Calculated properties

Calculations on the Cl interstitial in Mo3C2 in R-3c with DFT-r2SCAN yield an interstitial chlorine binding energy of -3.68 eV, a partial atomic volume of a single added Cl atom of 12.3 Å^3 and a difference in total cell magnetic moment (with minus without one interstitial Cl atom) of 0.00 μB.

Calculations on the Cl interstitial in Sr7Nb6O21 in R-3 with DFT-r2SCAN (remark: with one O atom pushed out of its site, with the framework broken) yield an interstitial chlorine binding energy of -0.39 eV.

With DFT-r2SCAN, we obtain for the Cl interstitial in Zr4N5 in C2/m an interstitial chlorine binding energy of -0.46 eV, a partial atomic volume of a single added Cl atom of 10.8 Å^3 and a difference in total cell magnetic moment (with minus without one interstitial Cl atom) of 0.00 μB.

With DFT-r2SCAN, we obtain for the Cl interstitial in Zr3O in R-3c an interstitial chlorine binding energy of 0.35 eV, a partial atomic volume of a single added Cl atom of 14.5 Å^3 and a difference in total cell magnetic moment (with minus without one interstitial Cl atom) of 0.00 μB.

With DFT-r2SCAN, we obtain for the Cl interstitial in ZrNi2Si2 in I4/mmm (remark: sensitive to the k-mesh) an interstitial chlorine binding energy of -5.00 eV.

With DFT-r2SCAN, we obtain for the Cl interstitial in Mn2FeGe3 in Cmmm an interstitial chlorine binding energy of -1.60 eV, a partial atomic volume of a single added Cl atom of 15.2 Å^3 and a difference in total cell magnetic moment (with minus without one interstitial Cl atom) of 2.88 μB.

With DFT-r2SCAN, we obtain for the Cl interstitial in RbPrB12 in Fm-3m (remark: 4f moments left out) an interstitial chlorine binding energy of -4.26 eV, a partial atomic volume of a single added Cl atom of 29.7 Å^3 and a difference in total cell magnetic moment (with minus without one interstitial Cl atom) of 0.00 μB.

Calculations on the Cl interstitial in Ti2V3C4 in C2/m with DFT-r2SCAN yield an interstitial chlorine binding energy of -0.97 eV, a partial atomic volume of a single added Cl atom of 14.5 Å^3 and a difference in total cell magnetic moment (with minus without one interstitial Cl atom) of 0.00 μB.

With DFT-r2SCAN, we obtain for the Cl interstitial in TiMoAl6 in P4/mmm (remark: with the framework broken) an interstitial chlorine binding energy of -4.26 eV.

With DFT-r2SCAN, we obtain for the Cl interstitial in Hf5CN4 in R-3m (remark: with one N atom pushed out of its site, with the framework broken) an interstitial chlorine binding energy of -6.33 eV.

Calculations on interstitial Cl in Sc3RhO in Cmcm with DFT-PBEsol (remark: with one O atom pushed out of its site) yield an interstitial chlorine binding energy of 0.75 eV and a partial atomic volume of a single added Cl atom of 27.5 Å^3.

With r²SCAN+rVV10, we obtain for the Cl interstitial in BiIn2Te3 in Immm (remark: with the framework broken) an interstitial chlorine binding energy of -0.02 eV.

With DFT-r2SCAN, we obtain for the Cl interstitial in Zr2V2C3 in C2/m an interstitial chlorine binding energy of -1.32 eV, a partial atomic volume of a single added Cl atom of 13.5 Å^3 and a difference in total cell magnetic moment (with minus without one interstitial Cl atom) of 0.00 μB.

Calculations on the Cl interstitial in BaNiO2 in Cmcm with DFT-r2SCAN (remark: may include the filling of a band) yield an interstitial chlorine binding energy of 0.28 eV.

With DFT-r2SCAN, we obtain for the Cl interstitial in Zr2Si in I4/mcm an interstitial chlorine binding energy of -1.28 eV, a partial atomic volume of a single added Cl atom of 20.1 Å^3 and a difference in total cell magnetic moment (with minus without one interstitial Cl atom) of 0.00 μB.

With DFT-r2SCAN, we obtain for the Cl interstitial in L12 HfAl3 an interstitial chlorine binding energy of -3.78 eV, a partial atomic volume of a single added Cl atom of 27.9 Å^3 and a difference in total cell magnetic moment (with minus without one interstitial Cl atom) of 0.00 μB.